Computed values

We ran r2SCAN+rVV10//rev-vdW-DF2 on AlCp adsorbed on Al/Sc-terminated Al3Sc(111) (remark: the same calculation in rev-vdW-DF2 missed its lab check on binding energies) and found that its harmonic Gibbs free energy of adsorption at 10 Pa and 200 °C is -0.91 eV, its harmonic Gibbs free energy of adsorption at 10 Pa and 300 °C is -0.67 eV and its harmonic Gibbs free energy of adsorption at 10 Pa and 400 °C is -0.44 eV.
We ran HSE06 on r2SCAN geometries on an In atom (bonded to 6 O; 2.84 Å from the defect) at interstitial H (charge -1; as a hydroxyl; nearest metals In at 2.6 Å, In at 2.7 Å, In at 2.8 Å, In at 2.8 Å and In at 3.1 Å) in amorphous In2O3 (remark: such values missed their lab check, which had only other elements; a learned potential made the glass; it may ionize in a larger cell; metals trap two of the electrons, and in HSE06 such forms are almost never as stable as charge +1; includes a lasting rearrangement of the glass) and found that its C_Q (e²qQ/h) of ¹¹⁵In is -196 MHz.
We ran ωB97M-V//ωB97X-D3(BJ) on the dissociation of gaseous SiH(SH)⁻ into SiH⁻ and SH (remark: not checked against measurements) and found that its E_diss at 0 K is 3.44 eV.
When vacant O site near the junction of Si4O5N2 with the (001) surface of Si (0.8 Å into the amorphous Si4O5N2 from interface 1, total charge +1, reaction: among the atoms of Si-H-Si, a step that breaks Si-H and forms N-H) is calculated with r2SCAN (remark: one path at one site in one model; a more direct path may be much lower; not checked against measurements), the energy barrier from the initial state to the transition state is 2.99 eV and the reverse barrier is 1.57 eV.
When the gas-phase reaction Hf(NHtBu)(OMe)3 → Hf(OMe)3 + NHtBu is calculated with PBE0-D3(BJ), the Hf-N bond distance to the departing ligand in the reactant complex is 2.037 Å, the total bond order to the leaving ligand (Wiberg-Mayer analysis) is 0.97, the inverse compliance constant of the breaking bond is 303 N/m, the Bader charge of the leaving ligand in the reactant is -0.61 e and the bond snapping energy (electronic, unrelaxed fragments) is 426 kJ/mol.
When the reaction Ru(EtCp)2 → Ru(EtCp)* + EtCp* (Ru(EtCp)2 = bis(ethylcyclopentadienyl)ruthenium) at a full inhibitor layer of butylphosphonic acid (bound by BuPO3H2 → PC4H10O3* + ½ H2; 5.9 per nm²), less one molecule per cell, on Mo (110), bare (A = 1.54 nm², P = 10 Pa) is calculated with transition-state theory on optB88-vdW//r2SCAN+rVV10 (remark: not checked against measurements; a surface atom is drawn up, over an unknown barrier; from a constrained structure, not a true saddle; its electronic state is in doubt; the final products' energy is unknown; the reference layer relaxed to a lower form; with estimated vibrations), the log10 of the net rate per site in s⁻¹ at 150 °C, ignoring competing reactions is -93.9, the log10 of the net rate per site in s⁻¹ at 250 °C, ignoring competing reactions is -76.2 and the log10 of the net rate per site in s⁻¹ at 350 °C, ignoring competing reactions is -64.2.
We ran r2SCAN+rVV10//rev-vdW-DF2 on the reaction TiCpCl3* + SiI3* → TiCpCl2* + SiClI3* on Si-terminated C54-TiSi2(111) (remark: the same calculation in rev-vdW-DF2 missed its lab check; DFT didn't follow the whole path; further bonds break past the saddle) and found that its activation energy relative to the separately adsorbed reactants is 0.86 eV.
We ran r2SCAN + a Boltzmann size-effect model on CrB-type MoB ((101) surface orientation, in-plane transport direction orthogonal to [10-1], no grain boundaries, purely diffuse surface scattering) (remark: not checked against measurements; its bulk resistivity comes from a calculation that missed its lab check) and found that its resistivity of a 5 nm wide square wire at 295 K is 29.4 μΩ·cm, its resistivity of a 10 nm wide square wire at 295 K is 20.6 μΩ·cm and its resistivity of a 20 nm wide square wire at 295 K is 16.3 μΩ·cm.
We ran HSE06 on a Ge3≡Ge• dangling bond near the GeO2/Ge(001) interface (in the germanium, 0.8 Å away from interface 1) (remark: one site in one model; shallow levels aren't counted) and found that its ground-state charge state in the p-type limit (E_F at the Ge VBM) is 0.00 e and its q(E_F = E_C), Ge is -1 e.
When an adlayer of Cp on Sc/Si-terminated ScSi(010) (axes c < a < b) (simulation cell of 1.6 nm² in the surface plane) is calculated with optB88-vdW//rev-vdW-DF2 (remark: not checked against measurements; a forced packing, past saturation; lies above a mixture of thinner and denser layers in rev-vdW-DF2), the average formation energy per adsorbate at a coverage of 5.0 nm⁻², relative to gas-phase CH4 and H2 is 4.89 eV.
We ran r2SCAN+SOC on AuCu3-type YTl3 (r2SCAN-relaxed structure) and found that its Fermi velocity averaged over the Fermi surface is 8.07 ×10⁵ m/s.
We ran HSE06 on r2SCAN+rVV10 geometries on Ta-substituted 2H-MoS2 (P63/mmc, 4.17% of Mo replaced, N_Ta = 7.7×10²⁰ cm⁻³) (non-SOC calculation, bulk layered phase, ordered array of charge-neutral dopants, undoped lattice constants from r2SCAN+rVV10) (remark: this method missed its lab check) and found that its conductivity effective mass of the undoped host with the same number of holes in the rigid-band model is 0.802 mₑ and its rigid-band unscreened plasma energy of the pristine host at equal hole density is 1.15 eV.